compound & case & functional & remark & dissociation energy (T = 0 K) [eV] \\
\hline
gas-phase fragmentation of the loose ion–neutral complex CHF₂CHF₂⁻ to H⁻ + CHF₂CF₂ & parent molecule: 1,1,2,2-tetrafluoroethane & ωB97M-V//ωB97X-D3(BJ) & not checked against measurements; the ion is at best metastable & 3.11 \\
the gas-phase dissociation SiCl2(NH3)⁺ → SiCl2⁺ + NH3 & - & ωB97M-V//ωB97X-D3(BJ) & not checked against measurements & 2.60 \\
the gas-phase dissociation CH2tBu⁺ (rearranged) → CH3C(CH)(CH3)2⁺ (rearranged) + H & parent molecule: neopentyl radical & ωB97M-V//ωB97X-D3(BJ) & not checked against measurements & 3.28 \\
gas-phase dissociation CuCp(N2)⁺ → Cu(N2) + Cp⁺ & - & ωB97M-V//ωB97X-D3(BJ) & not checked against measurements; a structure keeps a stray imaginary mode; a ligand is only loosely held, with no true bond & 4.11 \\
gas-phase dissociation GeMe3(OCH2CF3)⁺ → GeMe3 + OCH2CF3⁺ (rearranged) & - & ωB97M-V//ωB97X-D3(BJ) & not checked against measurements & 2.71 \\
the gas-phase dissociation PdF4⁻ → PdF3⁻ + F & - & ωB97M-V//ωB97X-D3(BJ) & not checked against measurements & 2.93 \\
the gas-phase dissociation W(C2Me2)(CO)4⁺ → W(C2Me2)(CO)3 + CO⁺ & C2Me2: 2-butyne & ωB97M-V//ωB97X-D3(BJ) & not checked against measurements & 8.86 \\
gas-phase dissociation Pt(CO)2(NCMe)⁺ → Pt(CO)(NCMe)⁺ + CO & NCMe: acetonitrile & ωB97M-V//ωB97X-D3(BJ) & not checked against measurements; far from the other functionals & 1.02 \\
fragmentation pathway [CHI₂]⁺ → CI₂ + [H]⁺ (gas phase) & - & ωB97M-V//ωB97X-D3(BJ) & not checked against measurements & 9.56 \\
gas-phase dissociation Zn(SMe)⁻ → Zn + SMe⁻ & - & ωB97M-V//ωB97X-D3(BJ) & not checked against measurements & 0.79 \\
gas-phase dissociation SnH2Et⁺ → SnHEt + H⁺ & - & ωB97M-V//ωB97X-D3(BJ) & not checked against measurements & 8.51 \\
gas-phase dissociation AlH2(NEtMe2)⁺ → AlH2⁺ + NEtMe2 & - & ωB97M-V//ωB97X-D3(BJ) & not checked against measurements & 3.20 \\